DFT results

When rhombohedral InGa4P3Sb2 (R3m) is calculated with SG4, the volume is 24.3 Å³/atom. When tetragonal Ga2AlP2As (I-4m2) (at 1 GPa) is calculated with DFT-PBEsol, the lowest optical phonon at the zone centre (negative if imaginary) is 82.65 cm⁻¹, the mean lattice thermal conductivity at 300 K is 28.92 W/(m K), the lattice thermal conductivity across the c axis at 300 K is 31.71 W/(m K) and the mean lattice thermal conductivity at 300 K with a single isotope of each element is 29.38 W/(m K). We ran DFT-PBEsol on cubic Ca3InO (Pm-3m) and found that its density of states within about 0.2 eV of the Fermi level is 0.718 states/eV per atom, its Drude plasma energy (mean over directions) is 3.591 eV and its resistivity times mean free path, ρλ (mean over directions) is 15.58 10⁻¹⁶ Ω m². We ran DFT-HSE06 on cubic Mn3Ir (Pm-3n) (remark: not the ground state) and found that its volume is 16.4 Å³/atom. When monoclinic K2GaInO4 (P2/m) is calculated with DFT-PBEsol, the lowest optical phonon at the zone centre (negative if imaginary) is 107.6 cm⁻¹, the mean electronic relative permittivity is 3.911 and the long-wavelength refractive index (mean over directions) is 1.978. We ran DFT-r2SCAN on hexagonal Y2Ag2Te (P-6m2) and found that its volume is 26.6 Å³/atom. We ran DFT-PBEsol on tetragonal Tl2GeCl5Br (I4mm) and found that its formation energy is -0.95 eV/atom. We ran PBEsol0 on rhombohedral Na4AgCl5 (R-3m) and found that its calculated band gap is 5.18 eV. When rhombohedral Cs3Li3As2 (R-3m) is calculated with SCAN+rVV10, the calculated smallest direct gap is 1.934 eV. When trigonal TiPd2O6 (P-31m) (on the lattice of ZrPd2O6) is calculated with DFT-PBEsol (remark: doubtful), the mean electronic relative permittivity is 16.07 and the long-wavelength refractive index (mean over directions) is 4.009. When tetragonal Ba3PtO4 (I4/mmm) is calculated with DFT-PBEsol, the lowest optical phonon at the zone centre (negative if imaginary) is 12.15 cm⁻¹, the mean electronic relative permittivity is 5.668 and the long-wavelength refractive index (mean over directions) is 2.381. When tetragonal V3PdCu (I4mm) is calculated with DFT-r2SCAN, the resistivity times mean free path, ρλ (along c) is 28.03 10⁻¹⁶ Ω m². We ran DFT-r2SCAN on trigonal SnGeSi4 (P3m1) (at 4 GPa) and found that its change in volume is -4.460 %. We ran HISS+SOC on tetragonal BaAu2Si2 (I4/mmm) and found that its lowest optical phonon at the zone centre (negative if imaginary) is 49.38 cm⁻¹. We ran DFT-PBEsol on YSi2TaS8 (I-4m2) (remark: without LO-TO splitting) and found that its highest zone-center phonon frequency is 605 cm-1. We ran DFT-PBEsol on monoclinic Cs3Bi3SeS5 (Cm) and found that its transverse speed of sound in a polycrystal is 1.856 km/s, its elastic Debye temperature is 197.7 K and its hole mass (harmonic mean over directions) is 1.513 m_e. We ran DFT-PBEsol on tetragonal BaNi2Si2O7 (I4/mmm) (remark: not the ground state) and found that its net magnetic moment is 0.33 μB/atom. We ran AM05 on wurtzite cadmium sulphide and found that its lowest optical phonon at the zone centre (negative if imaginary) is 46.82 cm⁻¹. We ran DFT-PBEsol on triclinic Cs3KH4O4 (P1) and found that its volume is 16.7 Å³/atom. We ran optB88-vdW on rhombohedral Sr2GaAl (R3m) and found that its bulk modulus is 26 GPa. We ran MN12-SX on hexagonal CaAuAs (P-6m2) and found that its density of states within about 0.2 eV of the Fermi level is 0.168 states/eV per atom and its mean Fermi velocity is 4.960 10⁵ m/s. We ran vdW-DF2 on rhombohedral LiAuH2 (R-3m) and found that its lowest optical phonon at the zone centre (negative if imaginary) is 149.1 cm⁻¹. When orthorhombic AlScIn2N4 (Cmmm) is calculated with GW (G0W0@HSE06), the calculated smallest direct gap is 2.249 eV. When hexagonal LaPtP (P-6m2) is calculated with PET-OMAD-S (machine-learned potential) (remark: without LO-TO splitting), the highest zone-center phonon frequency is 278 cm-1. We ran DFT-HSE06 on rock-salt InP (Fm-3m) and found that its density of states within about 0.2 eV of the Fermi level is 0.443 states/eV per atom and its mean Fermi velocity is 7.580 10⁵ m/s. When tetragonal SrCdBiF (P4/nmm) (-2% uniaxial strain along [110]) is calculated with DFT-r2SCAN, the calculated band gap is 0.80 eV. When monoclinic Ba2CuAgCd2S5 (Cm) is calculated with DFT-HSE06, the volume is 24.1 Å³/atom. When Cu2Al2Se3Te (C2) is calculated with DFT-PBEsol (remark: doubtful), the static dielectric constant is 10.8. We ran PBEsol+SOC on tetragonal Sc2AsO2 (I4/mmm) and found that its calculated band gap is 0.00 eV. We ran HISS on tetragonal Mg3GeSe4 (I-42m) and found that its calculated smallest direct gap is 2.718 eV. When triclinic AgInSnTe2Se2 (P1) is calculated with M06-HF, the calculated band gap is 6.03 eV. We ran DFT-PBEsol on tetragonal WRuAl (I4mm) (remark: without LO-TO splitting) and found that its highest zone-center phonon frequency is 349 cm-1.